r2SCAN+rVV10 on r2SCAN geometries gives one impact of a neutral 15 eV He atom on clean W(100) (incident along the normal, on a line that passes 0.53 Å from W at the top and 1.73 Å from W 1.5 Å below the top, slab at 0 K, at the moment of the greatest force on the projectile) (remark: not checked against measurements; one trajectory, not a mean) a potential energy (relative to the slab at rest and the projectile far away) of 12.06 eV.
PBEsol on r2SCAN geometries predicts that one impact of a neutral 15 eV Ar atom on Si(100)-(2×1) with F-saturated dimers (1 F on each dimer Si) (incident along the normal, on a line that passes 1.31 Å from Si 2.5 Å below the top and 0.63 Å from Si 3.9 Å below the top, slab at 0 K, at the moment of the greatest force on the projectile) (remark: not checked against measurements; one trajectory, not a mean) has a potential energy (relative to the slab at rest and the projectile far away) of 7.17 eV.
r2SCAN+rVV10 on r2SCAN geometries predicts that one impact of a neutral 48 eV Ar atom on graphite cut parallel to the (0001) plane (incident along the normal, aimed at a point 0.1 Å from the middle of the widest gap between the top atoms, on a line that passes 1.32 Å from C at the top and 1.36 Å from C at the top, slab at 0 K, at the moment of the greatest force on the projectile) (remark: not checked against measurements; one trajectory, not a mean) has a potential energy (relative to the slab at rest and the projectile far away) of 21.94 eV.
PBEsol on r2SCAN geometries predicts that one impact of a neutral 14.3 eV Xe atom on bare Pt(111) (incident at 45° from the normal, on a line that passes 1.61 Å from Pt at the top and 0.84 Å from Pt at the top, slab at 0 K, at the moment of the greatest force on the projectile) (remark: not checked against measurements; one trajectory, not a mean) has a potential energy (relative to the slab at rest and the projectile far away) of 3.39 eV.